Simulation summary

crystal	symmetry	method	remark	lowest optical-branch frequency at the BZ center (negative for an imaginary mode) [cm^-1]
MnInAl2	I4/mmm, #139	hybrid DFT (HSE06)	doubtful	100.4
ordered InSb0.2As0.8	I4/mmm, #139	PET-OMat-S (machine-learned potential)	-	-36.13
La6As2P3Te	C2/m, #12	DFT (r2SCAN)	-	62.88
Nb2Ru5Ni	Pmmm	PET-OMat-S (machine-learned potential)	-	125.3